Calculated properties

Calculations on the band of the bend of OH bonded to Si (mixed with the Si-O stretch of OH bonded to Si; motion of the slab's own bonds; the lower in wavenumber of 2 such; 2 modes per cell) at the reacting site before the step O-HfCl3* + glycol → O-HfCl2(OCH2CH2OH)* + HCl (earlier: HfCl4 binds at O-H and loses Cl as HCl) on (101)-oriented alpha-cristobalite SiO2 with 4.9 Q3 Si-OH surface sites per nm² (1.6 nm² per periodic cell) with r2SCAN+rVV10 (remark: not checked against measurements; less sure, as it couples to atoms that were held) yield an IR intensity per cell with the field normal to the surface of 57 km/mol.